Computed values

Crystal	Space group	Theory	Formation energy per atom [eV atom⁻¹]
Cu₂SiTeSe₂	Imm2, orthorhombic	r2SCAN	-0.28